Computed values

At the HISS level, the (001) surface of Zn2ZrGe2 in Cmcm (5.7 Å film) (remark: doubtful: it includes the strain energy of another functional's geometry) shows a surface energy σ of 1.49 J/m^2.
At the r2SCAN meta-GGA level, an ordered AlP₀.₂Sb₀.₈(100) slab in I4̄ (t_film = 9.5 Å) (remark: doubtful: it includes the strain energy of another functional's geometry) shows a surface energy σ of 1.12 J/m^2.
At the SCAN+rVV10 level, the (10-10) surface of SrNiCu2 in R-3m (7.1 Å film) (remark: doubtful: it includes the strain energy of another functional's geometry) shows a surface energy σ of 1.47 J/m^2.
At the r²SCAN+rVV10 level, a μ-Fe₆Nb₇(101̄1) slab (t_film = 4.2 Å) (remark: doubtful: it includes the strain energy of another functional's geometry) shows a surface energy σ of 2.94 J/m^2.
According to PET-MAD-S 1.6 (machine-learned potential), the (101) surface of La3V2N6 in I4/mmm (11.4 Å film) has a surface energy σ of 1.23 J/m^2.
According to r²SCAN+SOC, a SnTa₈(110) slab in I4/mmm (t_film = 20.8 Å) has a surface energy σ of 3.02 J/m^2.
According to HSE03, a ZrS(100) slab in P4/nmm (t_film = 16.1 Å) (remark: doubtful: it includes the strain energy of another functional's geometry) has a surface energy σ of 1.21 J/m^2.
At the DFT (PBEsol) level, the (11-20) surface of Ti3InS6 in R-3 (8.7 Å film) shows a surface energy σ of 0.49 J/m^2.
According to PET-OMat-S (machine-learned potential), the (101) surface of EuRu2As2 in I4/mmm (11.6 Å film) has a surface energy σ of 1.51 J/m^2.
According to r²SCAN+rVV10, a Zn₃BeS₄(100) slab in I4̄2m (t_film = 7.8 Å) has a surface energy σ of 1.65 J/m^2.
At the PET-OMAD-S (machine-learned potential) level, an ordered Cd₀.₆Zn₀.₄S₀.₄Te₀.₆(100) slab in Imm2 (t_film = 4.3 Å) shows a surface energy σ of 0.26 J/m^2.
According to PET-OMat-S (machine-learned potential), a TiHf₂C₂(001) slab in C2/m (t_film = 11.7 Å) has a surface energy σ of 1.79 J/m^2.
At the r2SCAN meta-GGA level, a CuBa₂P₂O₈(001) slab in C2/m (t_film = 13.2 Å) (remark: not the ground state) shows a surface energy σ of 0.37 J/m^2.
According to PET-OMAD-S (machine-learned potential), an InAuHf(001) slab in Cmcm (t_film = 5.1 Å) has a surface energy σ of 1.37 J/m^2.
At the HSE12s level, the (010) surface of imiterite (Ag2HgS2) in P21/c (11.8 Å film) (remark: doubtful: it includes the strain energy of another functional's geometry) shows a surface energy σ of 0.40 J/m^2.
At the r2SCAN meta-GGA level, the (101) surface of La2NiAl4Ge2 in I4/mmm (4.1 Å film) shows a surface energy σ of 1.29 J/m^2.
At the PET-OMat-S (machine-learned potential) level, an InSrP(110) slab in P4/nmm (t_film = 9.1 Å) shows a surface energy σ of 0.33 J/m^2.
According to DFT (PBEsol), an IrRb₄O₄(010) slab in C2/m (t_film = 6.5 Å) has a surface energy σ of 0.42 J/m^2.
At the PET-OMAD-S+D3(BJ) (machine-learned potential) level, an ordered Mg₀.₂₅Zn₀.₇₅Te(112̄0) slab in P3m1 (t_film = 6.5 Å) shows a surface energy σ of 0.53 J/m^2.
At the BEEF-vdW level, an ordered Zr₀.₈Ti₀.₂In(110) slab in P4/mmm (t_film = 6.5 Å) (remark: doubtful: it includes the strain energy of another functional's geometry) shows a surface energy σ of 1.26 J/m^2.
According to HSE12s, an Al₂Co₃Mo₃(101̄0) slab in R32 (t_film = 8.0 Å) (remark: doubtful: it includes the strain energy of another functional's geometry) has a surface energy σ of 2.41 J/m^2.
At the optB88-vdW level, a ZnCuPt₂(112̄0) slab in R3̄m (t_film = 8.3 Å) (remark: doubtful: it includes the strain energy of another functional's geometry) shows a surface energy σ of 1.79 J/m^2.
According to DFT-LDA, a BiYO₃(0001) slab in R3̄ (t_film = 9.8 Å) (remark: doubtful: it includes the strain energy of another functional's geometry) has a surface energy σ of 0.91 J/m^2.
According to r2SCAN meta-GGA, a PdTa₅(100) slab in Cmmm (t_film = 4.6 Å) has a surface energy σ of 2.38 J/m^2.